Simulation summary

Compound, Space group, System, Theory, Remark, net spin moment [Bohr magnetons per atom]
MnCoNi2, I4/mmm, -, DFT-HSE06, -, 1.7
Cr5Mn3W4Ge2Si2, No. 42, -, mBEEF, -, 0.7
Sr2UCu2S5 (strontium uranium copper sulfide), No. 12, "(0 1 0) face, slab thickness = 3.9 Å", HSEsol, -, 0.2
AgMnSe2 (silver manganese selenide), No. 164, "(11-20) face, slab thickness = 5.6 Å", DFT-r2SCAN, -, 1.0
PrCo2Si2 (praseodymium cobalt silicide), No. 139, -, DFT-PBEsol, -, 0.4
HfNb2TiO8 (hafnium niobium titanium oxide), No. 35, "(0 1 0) face, slab thickness = 10.1 Å", DFT-HSE06, "doubtful: the cells may differ in a second way, such as a distortion that only some of them made, so their differences needn't come from the stated change", 0.0
Ir2CoNi intermetallic, No. 119, "(1 0 0) face, slab thickness = 7.2 Å", HSEsol, -, 0.9
TaFeTe2 (tantalum iron telluride), No. 156, "2D form, 2 layers thick", r2SCAN+D3(BJ), -, 0.2
plutonium(III) iodide, No. 63, "2D form, 1-layer", MVS, -, 1.2
CoPt2Cu2, R3m, "(11-20) surface, 5.3 Å film", DFT-PBEsol, -, 0.4
V4Pt5Au intermetallic, No. 123, "(1 0 1) face, slab thickness = 10.7 Å", DFT-r2SCAN, doubtful, 0.3
RbMgCrF6, P312, -, PBEsol+U, -, 0.3
Fe2Co5Pd5 intermetallic, No. 12, -, DFT-PBEsol, -, 1.4
MnIn2TeO8, No. 65, -, DFT-r2SCAN, -, 0.2
Cu2CoBr4, I-42m, "(101) surface, 4.9 Å film", DFT-r2SCAN, -, 0.4
Fe5Al6 intermetallic, No. 71, -, DFT-r2SCAN, -, 0.7
TaFe3 intermetallic, No. 221, -, DFT-r2SCAN, -, 1.2
VIr2 intermetallic, No. 141, "(1 0 1) face, slab thickness = 11.2 Å", DFT (LDA), -, 0.0
V2AgO6 (vanadium silver oxide), No. 2, -, DFT-PBEsol, -, 0.1
Mn2FeNiGe2, Amm2, -, DFT-HSE06, -, 1.6
ErRu2Si2 (erbium ruthenium silicide), No. 139, -, DFT-PBEsol, -, 0.5
WMo2Co2 intermetallic, No. 107, "(1 1 0) face, slab thickness = 4.4 Å", DFT-PBEsol, -, 0.0
UGeO4, I41/a, "(001) surface, 11.0 Å film", PBEsol+SOC, -, 0.3
RbEuS2 (rubidium europium sulfide), No. 166, "(11-20) face, slab thickness = 4.1 Å", HISS, -, 1.5
zinc-blende MnSe, F-43m, -, DFT-HSE06, -, 2.5
Y2NiF8, C2/m, "(001) surface, 8.6 Å film", PBEsol+U, -, 0.2
Ni4MnFe3 intermetallic, No. 139, -, r2SCAN+rVV10, doubtful: it relaxed to a cell whose proportions differ from the given one's by over 8%, 1.9
Nb3ReSe8 (niobium rhenium selenide), No. 8, "2D form, 1-layer", DFT-r2SCAN, -, 0.2
Co8Al intermetallic, No. 139, -, DFT-HSE06, -, 1.5
Ir4Co intermetallic, No. 87, "(1 1 0) face, slab thickness = 4.2 Å", DFT-r2SCAN, -, 0.8
GdAu2Si2 (gadolinium gold silicide), No. 139, "(1 0 0) face, slab thickness = 8.5 Å", DFT-PBEsol, -, 1.4
Co4PtNi intermetallic, No. 25, "(1 1 0) face, slab thickness = 6.2 Å", DFT-r2SCAN, -, 1.5